DFT results

ordered Zr₀.₅Ti₀.₅C (P4/nmm, no. 129), 2/2 superlattice by PET-OMat-S (machine-learned potential) -> Voigt–Reuss–Hill shear modulus 158.7 GPa, Hill-averaged Young's modulus 384.1 GPa, ν_VRH 0.210, longitudinal sound velocity vl (polycrystalline) 8.662 km/s, transverse wave speed cT in a polycrystalline solid 5.247 km/s, ΘD (elastic) 759.5 K